Compound & System & Method & Bond length from Rh to the ligand's carboxyl O [Å] & Shortest bond length from Rh to water [Å] & Longest bond length from Rh to water [Å] \\
\hline
aqueous-phase [Rh(C2H3O2)(H2O)5]2+ & octahedral, singlet, ligand bound by 1 carboxyl O; ligand, in any protonation state: acetate & B3LYP-D4/C-PCM with no outer waters & 1.996 & 2.030 & 2.086 \\